Calculated properties

When an isolated Na adatom on Pd(100) is calculated with DFT-PBEsol (remark: the same calculation in r2SCAN+rVV10 missed its lab check on barriers), the minimum activation energy for surface diffusion by hopping is 0.147 eV. We ran r²SCAN+rVV10 on the etch step (*N)2SiF2 + HF(g) + HF(g) → (*N)SiF3 + *NH + HF(g) (HF breaking the Si-N back bond, with a second HF as the proton's relay; once the site has reacted with 1 HF; the site also has a dative bond to *NH2) on β-Si3N4(0001) with 6.0 F and 6.0 NH per nm² (1.50 nm² cell) (remark: one edge is a state of the slab's back) and found that its E_HOMO − E_vac of the slab before reaction is -6.47 eV and its energy of the lowest unoccupied state of the initial slab, referenced to vacuum is -1.90 eV. When a regular Si-Si bond near the interface of SiO2 on Si(001) (model 2) (1.9 Å into the Si from interface 1, total charge 0, reaction: Si-Si + HF → Si-F + H-Si) is calculated with RPBE (remark: one path at one site in one model; an end point may not be fully relaxed; not checked against measurements), the energy at the top of the minimum-energy path relative to the unreacted neutral site and isolated HF is 1.87 eV and the EFS − E(site⁰) − E(HF, gas) is -0.15 eV. When wurtzite AlN co-doped with Ca (8.33% of cation sites) and Ti (8.33% of cation sites) (ε = -2% (biaxial), (0001) film, Al40Ca4Ti4N48 SQS supercell, collective wurtzite-to-wurtzite inversion via the layered-hexagonal geometry) is calculated with DFT (r2SCAN) (remark: the same calculation in r2SCAN+rVV10 missed its lab check; real films switch at far lower fields), the ideal coercive field from the steepest point of the switching energy profile, forward is 41.3 MV/cm and the backward-switching intrinsic Ec, from the steepest gradient of the energy–polarization path is 39.9 MV/cm. When the reaction AlCpI2* → AlCpI* + I* on Al/Cu-terminated η2-CuAl(001) (axes b < c < a) is calculated with rev-vdW-DF2 (remark: this method puts whole depositions too far uphill; an adsorbate's ring lies on the surface, and has nearly left its metal; an adsorbate has partly split), the reaction energy E_rxn, non-interacting separate adsorbates is 0.37 eV. We ran LAK on r²SCAN geometries on an O atom (bonded to 1 In and 3 Zn; 3.58 Å from the defect) at an O vacancy holding two H (charge 0; as two H on metals; the missing O was bonded to 3 In and 1 Zn; nearest metals In at 1.7 Å, Zn at 2.3 Å, In at 2.4 Å, In at 2.7 Å and In at 3.6 Å) in amorphous ternary oxide containing indium and zinc in a mole ratio of 1 to 3 (remark: such values missed their lab check; a learned potential made the glass) and found that its oxygen-17 quadrupolar coupling C_Q is 3.84 MHz. When the reaction SiH3CH3(g) + H* → SiH2CH3* + H2(g) (exchange with a surface group; the two bonds swap partners) at a surface Si atom on hydrogen-covered silicon (111) surface (surface cell area 1.15 nm²) is calculated with RPBE//r²SCAN+rVV10 (remark: not checked against measurements), the pre-reaction adsorption energy, negative when bound is 0.13 eV, the reaction energy after desorption of the gaseous product, relative to the separated reactants is 0.14 eV, the ΔE_rxn from the separated reactants to the adsorbed products, prior to desorption is 0.14 eV and the desorption energy of the gas-phase product is 0.00 eV. We ran HSE06 ΔSCF on an added O atom (bonded to 4 Ga at 2.03 to 2.06 Å; 1.6 Å into the GaN from the interface at the Ga face (0001) of GaN) at an N vacancy with added O (charge +1; 1.6 Å into the GaN from the interface at the Ga face (0001) of GaN) in a stack of Al0.25Ga0.75N coherently grown on (0001)-oriented GaN (remark: atoms' shifts narrowly missed their lab check; one small model of the interface; the alloy is an ordered stand-in) and found that its O 1s line position on the binding-energy scale (GaN VBM at zero, calibrated to one measured line) is 530.28 eV. We ran harmonic transition-state theory on optB88-vdW//rev-vdW-DF2 on the reaction Sc(cyclo[C(CH2)CHCHCHCH])(MeCp)2* → Sc(MeCp)2* + cyclo[C(CH2)CHCHCHCH]* on Al/Sc-terminated Al3Sc(111) (remark: the same calculation in rev-vdW-DF2 missed its lab check on barriers; the surface itself rearranges) and found that its log10 of the reverse rate constant in s⁻¹ at 300 °C, per site at unit coverages is 6.9. We ran LAK on r²SCAN geometries on a Ga atom (bonded to 5 O at 1.84 to 2.29 Å) (the higher in coupling of 2 such) in amorphous In-Ga-Zn oxide (In:Ga:Zn = 2:3:1) (defect-free, quenched sample 7) (remark: such values missed their lab check; a learned potential made the glass) and found that its ⁷¹Ga C_Q is 18.6 MHz. When an ordered monolayer of the sulfonic acid C12H26O3S (R-SO3H → RSO3* + H*, R = dodecyl, H* on a surface anion) on bare tetragonal SrTiO3(001), TiO2-ended (2.2 molecules per nm², 2 per cell) is calculated with rev-vdW-DF2 (remark: this kind of calculation missed its lab check), the ML thickness (top atom of uncoated substrate to top atom of film, leaving out H) is 9.2 angstrom. When a freestanding anatase-phase (I41/amd) TiO2 nanosheet with (101) faces and 6 cation layers ((2×1) surface supercell, unpassivated, 2 N_O + 1 V_O per 39 Å², dopants in the subsurface (second) cation layer) is calculated with r²SCAN+rVV10 (remark: this method missed its lab check), the segregation energy relative to the middle of the film (negative if favorable) is 0.004 eV per N. We ran r²SCAN+rVV10//rev-vdW-DF2 on the dissociation of adsorbed HfH(NH2)F into adsorbed Hf(NH2)F and H on the Hf/N-terminated HfN(100) surface (remark: the same calculation in rev-vdW-DF2 missed its lab check) and found that its forward activation barrier from the adsorbed reactant is 0.70 eV. We ran ωB97M-V/SMD//B3LYP-D4 on Ge–N bond breaking by HF2⁻(aq) in the GeF3-NH2 cluster model of an oxidized Ge nitride surface (plus 3 explicit H2O, etchant conc. 1 M, proceeding associatively) (remark: this method missed its lab check) and found that its electronic energy of the reactant complex relative to the isolated reactants is -29.7 kJ mol⁻¹, its relative electronic energy of the first intermediate (adduct, separated reactants = 0) is -81.1 kJ mol⁻¹, its ΔE(TS2, 2 H transfers) relative to separated reactants is -71.0 kJ mol⁻¹, its ΔE_elec of INT2 (adduct) vs. separated reactants is -89.3 kJ mol⁻¹, its E(TS3) − E(separated reactants) for the step with 3 H transfers is -77.0 kJ mol⁻¹ and its third-intermediate (adduct) electronic energy relative to the reactants at infinite separation is -119.5 kJ mol⁻¹. We ran DFT (r2SCAN) on the Si_{La}-F_{O} associate in hexagonal lanthanum sesquioxide in #164 (charge 0, at a 4-fold site of O, C1 but nearly Cs symmetry, local vibrational mode: the 2nd highest of 2) (remark: its lab check passed, but had no case like this) and found that its ²⁸Si→³⁰Si isotope shift of the harmonic frequency for the defect's Si atom is -8.8 1/cm. When an O atom (bonded to 3 In and 1 Zn; 2.66 Å from the defect) at an O vacancy (charge +2; the missing O was bonded to 1 In and 3 Zn; nearest metals Zn at 1.9 Å, Zn at 2.3 Å, Zn at 2.4 Å, In at 2.5 Å and In at 3.3 Å) in amorphous In-Zn oxide (In:Zn = 2:1) is calculated with LAK on r²SCAN geometries (remark: such values missed their lab check; a learned potential made the glass), the oxygen-17 quadrupolar coupling C_Q is 1.51 MHz. When Cu on Zn's site next to Mg on Zn's site in wurtzite ZnO in P63mc (charge +1, spin 1, about C1 symmetry, nucleus: Zn with 4 O at 1.95 to 2.04 Å, 3.29 Å from the atom with the most spin) is calculated with DD-PBE0 on HSE06 geometries (remark: the isotropic part lacks core polarization), the isotropic part of the zinc-67 hyperfine coupling is -3.76 MHz and the Zn-67 anisotropic HFCC A_dip (A∥ = A_iso + 2A_dip) is -0.45 MHz. We ran r²SCAN+rVV10 on a C atom (in CH3O3Zn; bonded to 3 H and O) of the adsorbed product of the step O-ZnMe* + O3 → O-Zn(OOOMe)* (earlier: ZnMe2 binds at O-H and loses Me as CH4) on low-cristobalite SiO2 (101) facet terminated by single silanols at 4.9/nm² (surface coverage 0.61 nm⁻²) (remark: the product may have lower forms) and found that its length of the C–H bond is 1.09 angstrom, its length of the C–O bond is 1.43 angstrom and its height along the surface normal, measured from the adsorbate-free slab's topmost heavy atom is 3.2 angstrom. We ran DFT (r2SCAN) on a regular Si-Si bond near the interface of SiO2 on relaxed Si0.25Ge0.75(001) (0.7 Å into the Si0.25Ge0.75 from interface 2, at a site bonded to 2 Ge + 1 O + 1 Si, Fermi level at the VBM of Si0.25Ge0.75) (remark: one site in one model; not checked against measurements) and found that its E_f(0) vs. as-built neutral site is 0.00 eV. When the reaction Ni(acac)2(g) + SiH(CH3)3(g) → Ni(s) + SiH3OC(CH3)(CHC(CH3)(O))(g) + 7/2 C2H4(g) + CO2(g) (acac: acetylacetonate) is calculated with CCSD(T) with measured sublimation enthalpies, the ΔH(298 K) of reaction is 3.22 eV. We ran PBEsol on HSE06 geometries on the W_{Hf}-La_{Zr} associate in hafnium zirconate in #7 (polar orthorhombic phase, Hf and Zr in alternate (001) planes, charge 0, spin 1/2, about C1 symmetry, nucleus: La with 8 O at 2.29 to 2.89 Å, part of the defect, 3.74 Å from the atom with the most spin) and found that its atomic spin population (Voronoi partitioning) is 0.001 electrons. We ran optB88-vdW on rev-vdW-DF2 geometries on an ordered monolayer of the aminosilane C22H49NSi (O-H* + R-SiMe2(NMe2) → O-SiMe2R* + HNMe2, R = octadecyl) on hydroxylated α-Al2O3(1-102) with terminal and bridging OH densities of 4.1 and 4.1 nm⁻² respectively (molecules packed at 2.74 per nm², 2 to a cell) (remark: this kind of calculation missed its lab check; such changes were mostly too negative) and found that its change in work function after coating, taken as the vacuum-level step with band bending neglected is 0.15 eV. We ran PBEsol on HSE06 geometries on the V_{O}-Ca_{Hf} associate in monoclinic hafnium(IV) oxide (charge +1, spin 1/2, on the O site with 3 Hf at a mean 2.08 Å, about C1 symmetry, nucleus: Hf with 7 O at 2.04 to 2.23 Å, 2.23 Å from the atom with the most spin) (remark: this charge is never the stable one; the isotropic part lacks core polarization) and found that its A_iso(¹⁷⁷Hf) is -14.3 MHz and its ¹⁷⁷Hf dipolar HFC A_dip (A∥ = A_iso + 2A_dip) is -0.36 MHz. We ran rev-vdW-DF2 on the reaction Ni(EtCp)2(g) + Si2H6(g) → NiSi2(s) + 2 cyclo[C(CHCH3)CHCHCHCH](g) + 4 H2(g) (remark: this method missed its lab check, putting depositions too far uphill) and found that its electronic energy of reaction is -0.11 eV, its free energy change of the reaction at 200 °C, 1 bar of each gas is -2.80 eV, its free energy change of the reaction at 300 °C, 1 bar of each gas is -3.28 eV and its free energy change of the reaction at 400 °C, 1 bar of each gas is -3.76 eV. When CH3 on the Si-terminated RhSi(011) surface (MnP type, axes b < a < c) with a precoverage of 8.8 Cl per nm² (1.58 nm² surface supercell) is calculated with optB88-vdW//rev-vdW-DF2 (remark: the same calculation in rev-vdW-DF2 missed its lab check on clean surfaces), the adsorption energy ΔE_ads (exothermic negative) is -1.99 eV and the change in E_ads with respect to the pristine surface (positive = less strongly bound) is 0.63 eV. We ran rev-vdW-DF2 on solid Cr(C12H18)(CO)3 (C12H18 has SMILES Cc1c(C)c(C)c(C)c(C)c1C) (molecular crystal of Pbca symmetry, primitive cell containing 8 formula units) (remark: this method missed its lab check on differences between like compounds; this functional's sublimation energies depend on the pseudopotentials) and found that its static sublimation energy without vibrational contributions is 125.3 kJ mol⁻¹, its enthalpy change on sublimation at 298 K is 120.5 kJ mol⁻¹, its ΔE (crystal → unrelaxed gas-phase molecules) is 128.4 kJ mol⁻¹ and its single-molecule energy change on optimisation in vacuo from the solid-state geometry is -3.1 kJ mol⁻¹. When Si–C bond cleavage by aqueous NH2O⁻ in the low-k organosilicate cluster model Si(OSiH3)(OH)2-CH3 (3 extra explicit H2O, [etchant] = 1 M, direct, adduct-free alternative to the lowest pathway found) is calculated with LC-ωPBE-D3(BJ)/SMD//B3LYP-D4 (remark: this method missed its lab check), the activation free energy at 25 °C (largest rise from the reactants or any earlier minimum) is 156.4 kJ mol⁻¹. We ran RPBE on r²SCAN geometries on Mn migration by the interstitial mechanism in Hf in P63/mmc (remark: not checked against measurements; activation energies built on it missed their lab check) and found that its diffusion barrier along [001] is 0.19 eV and its migration energy for three-dimensional diffusion is 0.38 eV. We ran B2GP-PLYP-D3(BJ)//ωB97X-D3(BJ) on the gas-phase dissociation ScCl3(thf) → ScCl3 + THF (thf: tetrahydrofuran) (remark: not checked against measurements) and found that its energy required to break the bond at T = 0 K is 1.79 eV. We ran LAK on r²SCAN geometries on a Ga atom (bonded to 4 O; 3.75 Å from the defect) at interstitial H (charge -1; as a hydroxyl; nearest metals Zn at 2.4 Å, Ga at 2.4 Å, Ga at 2.6 Å, Ga at 2.8 Å and Zn at 3.1 Å) in amorphous oxide with a metal composition of In:Ga:Zn = 1:3:6 (remark: such values missed their lab check; a learned potential made the glass; metals trap two of the electrons, and in HSE06 such forms are almost never as stable as charge +1) and found that its ⁷¹Ga C_Q is -14.0 MHz. We ran binary-encounter-Bethe (BEB) theory on G0W0 levels//ωB97X-D3(BJ) on gaseous SnMe2Br (name: bromodimethyltin) (remark: not checked against measurements) and found that its total electron-impact ionization cross section at 10 eV is 0.308 Å², its total electron-impact ionization cross section at 12 eV is 1.41 Å², its total electron-impact ionization cross section at 15 eV is 3.57 Å², its total electron-impact ionization cross section at 20 eV is 7.48 Å², its total electron-impact ionization cross section at 30 eV is 12.2 Å² and its total electron-impact ionization cross section at 50 eV is 15.3 Å². When the ligand transfer F* + CCl4 → Cl* + CFCl3, which hands Cl to a top In atom (originally bonded to 6 F) on (01-12) InF3 (surface unit cell of 1.17 nm²) is calculated with r²SCAN+rVV10 (remark: this method missed its lab check on barriers; the saddle may be that of another motion), the activation barrier relative to the adsorbed state is 1.05 eV, the apparent activation barrier relative to the separated reactants is 0.62 eV and the reverse barrier from the adsorbed products is 1.20 eV.